{"formula": "SiGe (space group F-43m) doped with V to 1.5×10²¹ cm⁻³ (6.25% substitution of Si)", "case": "ordered alloy, periodic dopants in charge state q = 0, undoped lattice parameters from r2SCAN, w/o SOC", "xc": "r²SCAN", "remark": "not checked against measurements", "mean energy of the minority-spin V d level in the conduction band (above the valence band edge) [eV]": 2.43, "bottom of the minority-spin V d level in the conduction band (above the valence band edge) [eV]": 1.34, "top of the minority-spin V d level in the conduction band (above the valence band edge) [eV]": 3.72, "filling of the minority-spin V d level in the conduction band [%]": 0.0, "share on V of the minority-spin V d level in the conduction band [%]": 42}
{"formula": "freestanding (110)-oriented film of GeO₂ in the α-PbO₂ structure (Pbcn, 8 cation layers thick)", "case": "indexed with a = 4.3 Å, b = 5.3 Å, c = 4.8 Å, no adsorbates", "xc": "r2SCAN+rVV10", "remark": "not checked against measurements", "mean bond length in cation layer 1 (counted from the surface, mean of both faces) [Å]": 1.869, "mean bond length in cation layer 2 (counted from the surface, mean of both faces) [Å]": 1.887, "mean bond length in cation layer 3 (counted from the surface, mean of both faces) [Å]": 1.890, "mean bond length in cation layer 4 (counted from the surface, mean of both faces) [Å]": 1.890}
{"formula": "NiSi₂(111) surface reaction NiCl₂* → NiCl* + Cl* (Si-terminated slab, 15.6 at./nm² of preadsorbed Si)", "case": "surface cell area 1.15 nm²", "xc": "RPBE//rev-vdW-DF2", "remark": "an adsorbed state may be short-lived; it may split as it lands", "activation barrier from the adsorbed reactant [eV]": 0.02}
{"formula": "theta-TaN(0001) terminated by Ta", "case": "ordered monolayer of the carboxylic acid C19H38O2 (R-COOH → RCOO* + ½ H2, R = octadecyl), 5.38 molecules/nm², 2 per cell", "xc": "BEEF-vdW on rev-vdW-DF2 geometries", "remark": "not checked against measurements; the uncoated surface has a lower, rebuilt form; a carboxylate has bent over, and binds through its carbon too", "reaction energy per molecule (from the uncoated surface and the gas, negative if favourable) [eV]": -3.17}